Computed values

When the reaction Ta(NtBu)(NMe2)3 → Ta(NtBu)(NMe2)2* + NMe2* (Ta(NtBu)(NMe2)3 = (tert-butylimido)tris(dimethylamido)tantalum) on bare W(110) surface (1.13 nm² cell) is calculated with r²SCAN+rVV10, the Ta-N distance at the transition state (a bond that the reaction breaks) is 3.12 Å and the lower bound on the transition state's imaginary frequency is 48 cm-1.